Computed values

1. CoNi₆Cu (P4/mmm, No. 123), neutral Cu-on-Ni antisite (Cu_Ni) (next to 4 Co and 8 Ni), 32 atoms per supercell: TASK DOS within ~0.4 eV of E_F 1.018 states/eV per atom, spin polarization P close to the Fermi level -74.54 %, net μ_spin per cell 23.37 μ_B, maximum local spin moment 2.098 μ_B
2. Cu2ZnSnS4 (I-42m), Co substituting for Cu, 1 in 8: DFT (r2SCAN) a-axis length 5.427 Å, lattice parameter c 10.83 Å, average bond length at the dopant site (4 nearest neighbors) 2.281 Å, ΔV/V (per-atom volumes) 0.646 %
3. MgZn₂Te₃ (Cc, No. 9), Se incorporated on the Te sublattice (Se_Te) (site 3 of 3), 1/18 substitution: hybrid DFT (HSE06) theoretical widest band gap in the vicinity of the Fermi level 2.438 eV, theoretical energy of the lowest unoccupied state relative to the highest occupied state 2.438 eV
4. Ti₂ZrMoTe₈ (P2/m, No. 10), 2D sheet, 1 monolayer: DFT-LDA (remark: not the ground state) DOS within ~0.2 eV of E_F 0.673 states/eV per atom